First-principles data

* bare Ru(10-10), reaction Ru(EtCp)2 → C14H17Ru* + H* (by C-H scission; Ru(EtCp)2 = bis(ethylcyclopentadienyl)ruthenium), 0.92 nm² cell: r2SCAN+rVV10 (remark: crowded by its periodic images; its electronic state is in doubt; r2SCAN+rVV10's magnetism here may be an artefact) Bader partial charge on the reacting Ru atom in the transition-state structure 0.11 e, Bader partial charge on the reacting C atom in the transition-state structure -0.27 e, Bader partial charge on the reacting H atom in the transition-state structure -0.05 e
* methylated amorphous SiO2 (a model of SiOCH), with 2.8 Si-CH3 and 1.4 OH per nm², reaction Si(NCO)4 → SiC4N4O4(CH3)* (in which the surface's Si-C bond parts, with what it took from the surface in brackets), 1.45 nm² cell: optB88-vdW//r2SCAN+rVV10 (remark: r2SCAN+rVV10 missed its lab check on barriers; one patch of a glass that a learned potential made; the slab may have a lower form) activation barrier from the adsorbed state 2.83 eV, TS energy relative to separated reactants 1.78 eV
* amorphous HfO2 with 6.7 OH/nm², reaction O-H* + GaCl3 → O-GaCl2* + HCl at a full inhibitor layer of (dimethylamino)trimethylsilane (bound by SiMe3(NMe2) + H* → SiC3H9* + C2H7N; 2.5 per nm²), at a gas pressure of 10 Pa, in a 1.19 nm² simulation cell: transition-state theory on optB88-vdW//r2SCAN+rVV10 (remark: not checked against measurements; from a constrained structure, not a true saddle; one patch of a glass that a learned potential made; the top may be a constrained point on the way into the layer; with estimated vibrations) activation energy for reaction out of the adsorbed state from the Arrhenius equation at 250 °C 1.40 eV, lg(k/s⁻¹) for the reaction starting from the adsorbed state, 250 °C -0.4, log10 of the reactive sticking probability at 250 °C -1.7
* TiN(100) (clean surface), MoO2Cl2 adsorbed on a full inhibitor layer of 2,2,6,6-tetramethyl-3,5-heptanedione (enol) (bound by Hthd → C11H19O2* + ½ H2; 1.7 per nm²), less one molecule per cell,, 1.78 nm² supercell: optB88-vdW//r2SCAN+rVV10 (remark: not checked against measurements; its electronic state is in doubt) molecular adsorption energy (negative if bound) -4.34 eV
* bare W(110) slab, reaction Hf(MeCp)2Me(OMe) → C14H19HfO* + H* (by C-H scission; Hf(MeCp)2Me(OMe) = methoxo(methyl)bis(methylcyclopentadienyl)hafnium) at a full inhibitor layer of butanethiol (bound by BuSH → C4H9S* + ½ H2; 6.1 per nm²), at a gas pressure of 10 Pa, in a 1.48 nm² simulation cell: transition-state theory on optB88-vdW//r2SCAN+rVV10 (remark: not checked against measurements; from a constrained structure, not a true saddle; the final products' energy is unknown; with estimated vibrations) log10 of the net rate per site in s⁻¹ at 150 °C, for this reaction in the absence of competing ones -88.2, log10 of the net rate per site in s⁻¹ at 250 °C, for this reaction in the absence of competing ones -72.2, log10 of the net rate per site in s⁻¹ at 350 °C, for this reaction in the absence of competing ones -61.3
* bare Cu(111) slab, reaction AlH3(NMe3) → AlH2(NMe3)* + H* (AlH3(NMe3) = trihydrido(trimethylamine)aluminium) at a full inhibitor layer of aniline (bound by aniline → C6H6N* + ½ H2; 5.4 per nm²), 1.48 nm² supercell: rev-vdW-DF2//r2SCAN+rVV10 (remark: not checked against measurements; a lower path may exist; from a constrained structure, not a true saddle) TS energy relative to separated reactants 3.51 eV, activation barrier from the adsorbed state 3.82 eV